Calculated properties

With PBE0-D3(BJ)//ωB97X-D3(BJ), we obtain for the gas-phase dissociation WMe4 → WMe3 + CH3 (remark: not checked against measurements) a bond dissociation energy at 0 K of 2.93 eV.
Calculations on the TeO(OH)2 + O channel of gas-phase TeO2(OH)2 dissociation with ωB97M-V//ωB97X-D3(BJ) (remark: not checked against measurements) yield a bond dissociation energy at 0 K of 2.02 eV.
Calculations on the gas-phase dissociation GaH(OH)2 → Ga(OH)2 + H with B2GP-PLYP-D3(BJ)//ωB97X-D3(BJ) (remark: not checked against measurements) yield a bond dissociation energy at 0 K of 3.32 eV.
Calculations on the gas-phase dissociation CuCp(CNMe) → Cu(CNMe) + Cp (CNMe: methyl isocyanide) with PBE0-D3(BJ)//ωB97X-D3(BJ) (remark: not checked against measurements) yield a bond dissociation energy at 0 K of 3.66 eV.
Calculations on the gas-phase dissociation C3H8 → nPr + H (parent molecule: propane) with PBE0-D3(BJ)//ωB97X-D3(BJ) (remark: not checked against measurements) yield a bond dissociation energy at 0 K of 4.14 eV.
Calculations on the SO2(OH) + F channel of gas-phase FSO3H dissociation (parent molecule: fluorosulfonic acid) with CCSD(T)//ωB97X-D3(BJ) (remark: not checked against measurements) yield a bond dissociation energy at 0 K of 4.57 eV.
Calculations on the gas-phase dissociation Et2S2 → CH3CH2SSCH2CH2 + H (parent molecule: diethyl disulfide) with B2GP-PLYP-D3(BJ)//ωB97X-D3(BJ) (remark: not checked against measurements) yield a bond dissociation energy at 0 K of 4.17 eV.
With PBE0-D3(BJ)//ωB97X-D3(BJ), we obtain for the gas-phase dissociation CF3CH2 → CH2=CF2 + F (parent molecule: 2,2,2-trifluoroethyl radical) (remark: not checked against measurements) a bond dissociation energy at 0 K of 2.69 eV.